tetragonal AlPt8(100) slab (I4/mmm), film thickness 8.3 Å by HSEsol => near-Fermi-level density of states (DOS, window half-width ≈ 0.2 eV) 0.720 states/eV per atom
monoclinic Nb2ScO6(001) slab (P21/c), film thickness 5.7 Å by HSE06 => near-Fermi-level density of states (DOS, window half-width ≈ 0.2 eV) 0.176 states/eV per atom
monoclinic Ti4C2O(001) slab (C2/m), film thickness 13.9 Å by r²SCAN+D3(BJ) => near-Fermi-level density of states (DOS, window half-width ≈ 0.2 eV) 0.531 states/eV per atom
RhMnSrGe2, (100) film, film thickness ~8 Å by HSE06 => near-Fermi-level density of states (DOS, window half-width ≈ 0.2 eV) 0.362 states/eV per atom, electron spin polarization in an energy window around E_F 13.66 %, largest on-site spin moment 3.983 μB